DFT results

1. 4H-carborundum, C-site Ge, 4H, hex. C site, net charge +1, 1 unpaired spin, 1E+20 defects/cc, excl. free-carrier scattering, orientation avg.: r2SCAN + T-matrix and Boltzmann transport (remark: this method missed its lab check on dopants that give free carriers; leaves out scattering by the defect's spin or reorientation; rough, as its electronic state depends on the k-points) phonon thermal conductivity at 300 K with the defect's mass mismatch but unchanged force constants 201 W m⁻¹ K⁻¹
2. zinc-blende GeSi (space group F-43m), Mn on Si's site, ordered model, neutral, 3 unpaired electrons: r2SCAN + T-matrix and Boltzmann transport (remark: this method missed its lab check; leaves out scattering by the defect's spin or reorientation; rough, as it's largely extrapolated to long waves; rough, as its electronic state depends on the k-points; the real, disordered material conducts heat much less well; sensitive to a small gap between the defect's levels) lattice thermal conductivity κL (300 K, 1e21 defects/cm³) 8.70 W m⁻¹ K⁻¹
3. cubic diamond (carbon), Ni in an interstitial position, neutral, defect concentration 1 × 10²⁰ cm⁻³: HSE06 (partly with r2SCAN force constants) + T-matrix and Boltzmann transport (remark: the same calculation in r2SCAN missed its lab check; from a small supercell, whose images affect the defect strongly; rough, as an atom is too loosely held to be harmonic) lattice thermal conductivity at 300 K with defect scattering from force-constant changes only (defect mass neglected) 482 W m⁻¹ K⁻¹
4. c-elemental silicon: PBEsol (partly with r2SCAN force constants) + Boltzmann transport (3- and 4-phonon scattering) (remark: only informally compared with measurements) isotopically pure lattice thermal conductivity at 300 K 137 W m⁻¹ K⁻¹
5. bixbyite In2O3 (space group Ia-3), interstitial B, charge +3, no free-carrier scattering: HSE06 (partly with r2SCAN force constants) + T-matrix and Boltzmann transport (remark: the same calculation in r2SCAN missed its lab check on dopants that give free carriers; the defect's scattering is probably a little low; rough, as it's largely extrapolated to long waves) lattice thermal conductivity κL (300 K, 1e21 defects/cm³) 4.99 W m⁻¹ K⁻¹
6. ZnInGaO4 (space group R3m), Sc on In's site, ordered model, neutral, 1e20 defects/cm³, averaged over directions: r2SCAN + T-matrix and Boltzmann transport (remark: this method missed its lab check; the real, disordered material conducts heat much less well) phonon thermal conductivity at 300 K with the defect's mass mismatch but unchanged force constants 23.5 W m⁻¹ K⁻¹, LTC at 300 K with the defect modelled solely by changes in interatomic force constants 24.5 W m⁻¹ K⁻¹
7. cubic boron monophosphide, P-site O, neutral charge state, 1 unpaired electron, defect concentration 1 × 10²⁰ cm⁻³: HSE06 (partly with r2SCAN force constants) + T-matrix and Boltzmann transport (remark: the same calculation in r2SCAN missed its lab check; leaves out scattering by the defect's spin or reorientation; from a small supercell, whose images affect the defect strongly) κph at 300 K for a 20 nm phonon-boundary scattering length 29.3 W m⁻¹ K⁻¹, κph at 300 K for a 100 nm phonon-boundary scattering length 72.0 W m⁻¹ K⁻¹, κph at 300 K for a 1000 nm phonon-boundary scattering length 146 W m⁻¹ K⁻¹
8. MgO (space group Fm-3m), H on O's site, charge +1, no free-carrier scattering, 1e20 defects/cm³: PBEsol (partly with r2SCAN force constants) + T-matrix and Boltzmann transport (remark: the same calculation in r2SCAN missed its lab check on dopants that give free carriers; the defect's scattering is probably a little low) LTC at 300 K with the defect modelled solely by changes in interatomic force constants 48.3 W m⁻¹ K⁻¹
9. cubic boron monoarsenide (space group F-43m, #216), B-site Fe, neutral charge state, 1 unpaired electron, defect concentration 1 × 10²⁰ cm⁻³: r2SCAN + T-matrix and Boltzmann transport (remark: this method missed its lab check; leaves out scattering by the defect's spin or reorientation; rough, as its spin state depends on the k-points) κph at 300 K for a 20 nm phonon-boundary scattering length 16.8 W m⁻¹ K⁻¹, κph at 300 K for a 100 nm phonon-boundary scattering length 38.4 W m⁻¹ K⁻¹, κph at 300 K for a 1000 nm phonon-boundary scattering length 59.6 W m⁻¹ K⁻¹
10. α-Ga2O3 (space group R-3c), Ta on Ga's site, charge +2, no free-carrier scattering, 1e20 defects/cm³, averaged over directions: HSE06 (partly with r2SCAN force constants) + T-matrix and Boltzmann transport (remark: the same calculation in r2SCAN missed its lab check on dopants that give free carriers; the defect's scattering is probably a little low) κph at 300 K for a 20 nm phonon-boundary scattering length 5.01 W m⁻¹ K⁻¹, κph at 300 K for a 100 nm phonon-boundary scattering length 7.19 W m⁻¹ K⁻¹, κph at 300 K for a 1000 nm phonon-boundary scattering length 10.2 W m⁻¹ K⁻¹
11. corundum (aluminum(III) oxide), Al-site Pd, direction-averaged, q = +1, n_def = 1e20 cm⁻³, carrier-phonon scattering not included: HSE06 (partly with r2SCAN force constants) + T-matrix and Boltzmann transport (remark: the same calculation in r2SCAN missed its lab check on dopants that give free carriers; the defect's scattering is probably a little low) κph at 300 K for a 20 nm phonon-boundary scattering length 11.1 W m⁻¹ K⁻¹, κph at 300 K for a 100 nm phonon-boundary scattering length 17.3 W m⁻¹ K⁻¹, κph at 300 K for a 1000 nm phonon-boundary scattering length 25.0 W m⁻¹ K⁻¹
12. wurtzite aluminium nitride (space group P63mc, #186), N-site P, 1 × 10²⁰ cm⁻³ defects in the +1 charge state, 1 unpaired electron each, excluding scattering by free carriers: r2SCAN + T-matrix and Boltzmann transport (remark: this method missed its lab check on dopants that give free carriers; the defect's scattering is probably a little low; leaves out scattering by the defect's spin or reorientation) in-plane (⊥ c) lattice thermal conductivity at 300 K 115 W m⁻¹ K⁻¹, κph(300 K) along c 108 W m⁻¹ K⁻¹
13. BN (space group F-43m), Si on N's site, charge -1, no free-carrier scattering, 1e20 defects/cm³: PBEsol (partly with r2SCAN force constants) + T-matrix and Boltzmann transport (remark: the same calculation in r2SCAN missed its lab check on dopants that give free carriers; the defect's scattering is probably a little low) LTC at 300 K with the defect modelled solely by changes in interatomic force constants 592 W m⁻¹ K⁻¹
14. wurtzite GaN (space group P63mc), B on Ga's site, neutral, 1e20 defects/cm³, averaged over directions: r2SCAN + T-matrix and Boltzmann transport (remark: this method missed its lab check) κph at 300 K for a 20 nm phonon-boundary scattering length 17.2 W m⁻¹ K⁻¹, κph at 300 K for a 100 nm phonon-boundary scattering length 40.7 W m⁻¹ K⁻¹, κph at 300 K for a 1000 nm phonon-boundary scattering length 86.4 W m⁻¹ K⁻¹
15. cubic indium monoarsenide (space group F-43m, #216), Cu in an interstitial position, +1 charge state, 1 × 10²⁰ defects per cm³, excluding phonon scattering by free carriers: HSE06 (partly with r2SCAN force constants) + T-matrix and Boltzmann transport (remark: the same calculation in r2SCAN missed its lab check on dopants that give free carriers; the defect's scattering is probably a little low; rough, as an atom is too loosely held to be harmonic) κph at 300 K for a 20 nm phonon-boundary scattering length 2.92 W m⁻¹ K⁻¹, κph at 300 K for a 100 nm phonon-boundary scattering length 5.95 W m⁻¹ K⁻¹, κph at 300 K for a 1000 nm phonon-boundary scattering length 11.3 W m⁻¹ K⁻¹